DFT results

α-quartz SiO$_2$(10$\bar{1}$0) with 7.6 vicinal silanols per nm², etch step (*O)3SiF + HCl(g) → (*O)2SiClF + *OH (HCl breaking the Si-O back bond), 1.31 nm² cell / rev-vdW-DF2//r²SCAN+rVV10 (remark: not checked against measurements) / energy change on adsorption of the intact reactant (negative if bound): -0.49 eV / product energy minus the sum of the isolated reactant energies: 0.21 eV